Calculated properties

We ran r2SCAN+U on CaFeO2Cl in C2/m (at 300 K) and found that its median speed of the phonons responsible for heat conduction along the easiest heat-flow direction is 2.3 km/s and its median lifetime of heat-carrying phonons along the direction of highest thermal conductivity is 5.1 ps.
When electrons in CuCo4GaS8 in F-43m is calculated with HSE06 with spin–orbit coupling, the absolute Seebeck coefficient S(T = 600 K) at doping level N = 1e+18 cm⁻³ is -737 μV/K, the absolute Seebeck coefficient S(T = 600 K) at doping level N = 1e+19 cm⁻³ is -539 μV/K, the absolute Seebeck coefficient S(T = 600 K) at doping level N = 1e+20 cm⁻³ is -342 μV/K and the absolute Seebeck coefficient S(T = 600 K) at doping level N = 1e+21 cm⁻³ is -157 μV/K.
When Tl₂TeCl₆ in Fm3̄m, no. 225 is calculated with HSE, the electronic part of the relative permittivity (εel) is 4.15, the refractive index n is 2.04, the optical birefringence is 0.000, the reflectivity below the band gap is 0.116 and the high-frequency polarizability α∞ is 30.6 Å³ per formula unit.
When LiSrP in P63/mmc (at 600 K) is calculated with r²SCAN, the grain-interior phonon thermal conductivity parallel to a at 100 nm grain size is 1.4 W/m-K, the intragrain lattice thermal conductivity along b for a grain size of 100 nm is 1.4 W/m-K and the c-axis lattice thermal conductivity of a single 100 nm grain is 1.4 W/m-K.
We ran r²SCAN on RbCd(NO₂)₃ in R3, no. 146 (remark: signs depend on the cell's orientation) and found that its d33 coefficient for second-harmonic generation is -7.29 pm/V, its d31 coefficient for second-harmonic generation is -2.60 pm/V, its d22 coefficient for second-harmonic generation is -0.31 pm/V and its d11 coefficient for second-harmonic generation is 0.28 pm/V.
We ran r²SCAN on BiAlTeO₆ in P312, no. 149 and found that its largest longitudinal piezoelectric stress constant is 0.04 C/m2, its maximum d33 over all directions is 0.1 pC/N, its highest piezoelectric d constant for shear deformation is 0.9 pC/N, its magnitude of the hydrostatic piezoelectric coefficient dh is 0.0 pC/N, its largest longitudinal piezoelectric voltage constant is 0.3 mV m/N and its maximum thickness-mode electromechanical coupling coefficient k_t² is 0.0 %.
When Ca₂BiO₂(AsO₄) in Cmc2₁, no. 36 is calculated with r²SCAN, the largest longitudinal piezoelectric stress constant is 0.07 C/m2, the maximum d33 over all directions is 2.4 pC/N, the highest piezoelectric d constant for shear deformation is 7.2 pC/N, the magnitude of the hydrostatic piezoelectric coefficient dh is 4.6 pC/N, the largest longitudinal piezoelectric voltage constant is 17.7 mV m/N and the maximum thickness-mode electromechanical coupling coefficient k_t² is 0.0 %.
We ran HSE06 with spin–orbit coupling on hole transport in zinc molybdenum oxide ZnMo₂O₇ in P2₁, no. 4 and found that its absolute Seebeck coefficient S(T = 900 K) at doping level N = 1e+18 cm⁻³ is 842 μV/K, its absolute Seebeck coefficient S(T = 900 K) at doping level N = 1e+19 cm⁻³ is 643 μV/K, its absolute Seebeck coefficient S(T = 900 K) at doping level N = 1e+20 cm⁻³ is 445 μV/K and its absolute Seebeck coefficient S(T = 900 K) at doping level N = 1e+21 cm⁻³ is 248 μV/K.
When CrMoO4 in I41md is calculated with r2SCAN+U and HSE06 (remark: signs depend on the cell's orientation), the piezoelectric stress coefficient e15 is -0.32 C/m2, the piezoelectric stress coefficient e31 is -0.17 C/m2 and the piezoelectric stress coefficient e33 is -1.93 C/m2.
When Sr4Bi6O19 in I23 is calculated with r²SCAN, the electronic part of the relative permittivity (εel) is 4.47, the ε_ionic is 9.56, the refractive index n is 2.11, the optical birefringence is 0.000, the reflectivity below the band gap is 0.128 and the high-frequency polarizability α∞ is 58.7 Å³ per formula unit.
When Hf₃PN₆ in Cmc2₁, no. 36 is calculated with r2SCAN with spin–orbit coupling (remark: The undoped crystal's own electrons and holes change the coefficient by 10 μV/K or more up to 10²¹ per cm³ at 300 K, up to 10²¹ at 600 K and up to 10²¹ at 900 K, and the second set's often at heavier doping and lower temperature too. Those values, of which some even have their sign reversed, hang on the overlap, and on giving electrons and holes the same relaxation time. r2SCAN can close a real gap. HSE06 gives these bands no gap), the relaxation-time-normalized electrical conductivity of the undoped crystal parallel to the a axis at 300 K is 3.6 ×10¹⁸ per Ω m s, the relaxation-time-normalized electrical conductivity of the undoped crystal parallel to the a axis at 600 K is 4.3 ×10¹⁸ per Ω m s, the relaxation-time-normalized electrical conductivity of the undoped crystal parallel to the a axis at 900 K is 5.3 ×10¹⁸ per Ω m s, the σb/τ (undoped, 300 K) is 4.2 ×10¹⁸ per Ω m s, the σb/τ (undoped, 600 K) is 4.4 ×10¹⁸ per Ω m s and the σb/τ (undoped, 900 K) is 4.7 ×10¹⁸ per Ω m s.
We ran r2SCAN with spin–orbit coupling on hole transport in HfZrTiNi₃PdAs₄ in Pm, no. 6 (remark: The undoped crystal's own electrons and holes change the coefficient by 10 μV/K or more up to 10²⁰ per cm³ at 300 K, up to 10²¹ at 600 K and up to 10²¹ at 900 K, and the second set's often at heavier doping and lower temperature too. Those values, of which some even have their sign reversed, hang on the overlap, and on giving electrons and holes the same relaxation time. r2SCAN can close a real gap. HSE06 gives these bands no gap) and found that its absolute Seebeck coefficient S(T = 300 K) at doping level N = 1e+18 cm⁻³ is -6 μV/K, its absolute Seebeck coefficient S(T = 300 K) at doping level N = 1e+19 cm⁻³ is -5 μV/K, its absolute Seebeck coefficient S(T = 300 K) at doping level N = 1e+20 cm⁻³ is 4 μV/K and its absolute Seebeck coefficient S(T = 300 K) at doping level N = 1e+21 cm⁻³ is 38 μV/K.